BiCl3/α-cristobalite SiO2(101), single-silanol density 4.9 nm⁻² (coverage 0.61 per nm², intact) was studied in RPBE-D3//r2SCAN+rVV10 (remark: the same calculation in r2SCAN+rVV10 missed its lab check), where its adsorption energy (negative if bound) equals -0.76 eV.

Within rev-vdW-DF2, Ru(tmm)(CO)3 adsorbed on Ru(0001) precovered with 3.1 tmm per nm² (1.59 nm² cell, tmm: trimethylenemethane) (remark: this method missed its lab check on clean surfaces) is found to have an adsorption energy E_ads (negative = bound) of -0.47 eV.

SiPh(OMe)3 adsorbed on hydroxylated α-Al2O3(0001), with 15.3 bridging OH per nm² (coverage 0.73 per nm², intact) was studied in HSE06-D3//r2SCAN+rVV10 (remark: not checked against measurements), where its adsorption energy (negative if bound) equals -1.26 eV.

Within optB88-vdW//rev-vdW-DF2, Al(CH3CH(CH2)CH3)2(acac) on Al/Co-terminated CoAl(110) (acac: acetylacetonate) (remark: the same calculation in rev-vdW-DF2 missed its lab check) is found to have an adsorption energy E_ads (negative = bound) of -2.08 eV and a formation energy ΔEf with respect to solid aluminum and gaseous CH4, H2O and H2 of 6.06 eV.

Within vdW-DF2, HF/Mo(110), clean surface (coverage 0.89 per nm², intact) (remark: the same calculation in r2SCAN+rVV10 missed its lab check; at best metastable, as a reacted form is lower in r2SCAN+rVV10) is found to have an adsorption energy (negative if bound) of -0.23 eV.

Within r2SCAN+rVV10, MoCl5 adsorbed on Si0.5Ge0.5(100)-(2×1), with one Cl on each dimer atom (coverage 0.82 per nm², intact) (remark: not checked against measurements; one random arrangement of the alloy) is found to have an adsorption energy (negative if bound) of -0.41 eV.

SiHCl3* on Si-terminated NiSi2(111) was studied in r2SCAN+rVV10//rev-vdW-DF2 (remark: the same calculation in rev-vdW-DF2 missed its lab check), where its adsorption energy E_ads (negative = bound) equals -0.41 eV and its formation energy relative to HCl(g), SiH4(g) and H2(g) equals -2.94 eV.

Within rev-vdW-DF2, CHF3/CoSi2(111), clean surface, Si-Co-Si trilayer termination (coverage 0.91 per nm², intact) (remark: not checked against measurements) is found to have an adsorption energy (negative if bound) of -0.16 eV.

trifluoroacetylacetone (enol) adsorbed on bare TiN(100) (coverage 0.86 per nm², intact) was studied in vdW-DF2 (remark: the same calculation in r2SCAN+rVV10 missed its lab check; at best metastable, as a reacted form is lower in r2SCAN+rVV10), where its adsorption energy (negative if bound) equals -2.20 eV.

EtOH adsorbed on fluorinated monoclinic HfO2(-111), with 18.3 F per nm² (coverage 0.76 per nm², intact) was studied in rev-vdW-DF2//r2SCAN+rVV10 (remark: not checked against measurements; the surface is metastable, as it has a lower form; a bond of the surface opens), where its adsorption energy (negative if bound) equals -1.22 eV.

Within rev-vdW-DF2, CH4 on the (111) surface of rhodium (remark: this method missed its lab check) is found to have an adsorption energy E_ads (negative = bound) of -0.14 eV.

EtCpH adsorbed on Ni/Si-terminated NiSi(111) (EtCpH: 1-ethylcyclopentadiene) was studied in rev-vdW-DF2 (remark: this method missed its lab check), where its adsorption energy E_ads (negative = bound) equals -2.06 eV and its E_f (vs. CH4(g), H2(g)) equals 5.04 eV.

Within rev-vdW-DF2//r2SCAN+rVV10, CF2 on Si(100)(2×1) with a single NH2 and a single H on each dimer, the NH2 groups aligned on one side of the row (coverage 0.85 per nm², intact) (remark: not checked against measurements; at best metastable, as a reacted form is lower in r2SCAN+rVV10) is found to have an adsorption energy (negative if bound) of -0.75 eV.

Within RPBE-D3//r2SCAN+rVV10, SiH3(NiPr2) precursor or reactant on an unpassivated β-Ga2O3(010) surface (coverage 0.73 per nm², intact) (remark: not checked against measurements; partly dissociated, with a bond stretched by over 18%; the surface is metastable, as it has a lower form; at best metastable, as a reacted form is lower in r2SCAN+rVV10) is found to have an adsorption energy (negative if bound) of -1.33 eV.

MeOH adsorbed on hydroxylated bixbyite In2O3(111), with 3.4 bridging OH per nm² (coverage 0.56 per nm², intact) was studied in ωB97M-V//r2SCAN+rVV10 (remark: not checked against measurements), where its adsorption energy (negative if bound) equals -1.15 eV.

pyridine adsorbed on bare β-Si3N4(0001) (coverage 0.67 per nm², intact) was studied in RPA+rSE@PBEsol//r2SCAN+rVV10 (remark: not checked against measurements; the surface is metastable, as it has a lower form), where its adsorption energy (negative if bound) equals -4.87 eV.

Within HSE06-D3//r2SCAN+rVV10, NH3 adsorbed on Ge(111), with one H on each top Ge atom (coverage 0.80 per nm², intact) (remark: not checked against measurements) is found to have an adsorption energy (negative if bound) of -0.15 eV.

Within RPBE//rev-vdW-DF2, Si3H8 on Si-terminated C54 TiSi2(111) with a preadsorbed chlorine density of 10.3 × 10¹⁴ atoms/cm² (1.36 nm² cell) (remark: the same calculation in rev-vdW-DF2 missed its lab check on clean surfaces; the surface itself rearranges; the layer rearranges into a lower form than its reference; an adsorbed state may be short-lived; it may split as it lands; the layer has a lower arrangement that the search missed; may include a further rebuilding of the surface) is found to have an adsorption energy E_ads (negative = bound) of 0.19 eV.

Within ωB97M-V//r2SCAN+rVV10, pyridine adsorbed on bare anatase TiO2(101) (coverage 0.86 per nm², intact) is found to have an adsorption energy (negative if bound) of -1.38 eV.

Within r2SCAN+rVV10, H2O/Pt(111), clean surface (coverage 0.94 per nm², intact) (remark: this method missed its lab check) is found to have an adsorption energy (negative if bound) of -0.51 eV.